First-principles data

PET-MAD-S 1.6 (machine-learned potential) run on FrCs3Br4Cl4 [Amm2, orthorhombic] finished: energy of formation = -1.6 eV per atom
PET-OMat-S (machine-learned potential) run on YTiB4 [Pmmm, orthorhombic], 1 + 1 superlattice finished: energy of formation = -0.7 eV per atom
DFT-r2SCAN run on Lu3Si2N3O4 [I-4m2, tetragonal] finished: energy of formation = -2.4 eV per atom
AM05 run on Zr4PdPt3Ge4 [P-43m, cubic] finished: energy of formation = -1.0 eV per atom
vdW-DF3-opt1 run on Sr2Ir2GaSn [P4mm] finished: energy of formation = -0.5 eV per atom
DFT-PBEsol run on Mg2PbSiPAs3 [P1] finished: energy of formation = -0.2 eV per atom
DFT-r2SCAN run on Ca2Mg2AsTe2Cl [Imm2] finished: energy of formation = -1.5 eV per atom
vdW-DF2 run on Ca2PtP [Amm2, orthorhombic] (remark: doubtful: it relaxed to a cell whose proportions differ from the given one's by over 8%) finished: energy of formation = -1.2 eV per atom
DFT-r2SCAN run on AlAu3 [Pm-3m, cubic] finished: energy of formation = -0.2 eV per atom
DFT-r2SCAN run on V2Ga3 [C2/m] finished: energy of formation = -0.2 eV per atom
DFT (LDA) run on ZrHfNiSi3 [Amm2] finished: energy of formation = -0.6 eV per atom
DFT-PBEsol run on Mg4Hg2Te3S3 [P1, triclinic] finished: energy of formation = -0.8 eV per atom
MACE-MPA-0 (machine-learned potential) run on Na2PbBr4 [Cmmm] finished: energy of formation = -1.5 eV per atom
DFT-HSE06 run on KAgO2 [C2/c, monoclinic] finished: energy of formation = -0.5 eV per atom
LAK run on In3Te [R-3m, rhombohedral] finished: energy of formation = -0.2 eV per atom
SevenNet-0 (machine-learned potential) run on ordered Hf1.75Zr0.25O [Cm, monoclinic] finished: energy of formation = -1.7 eV per atom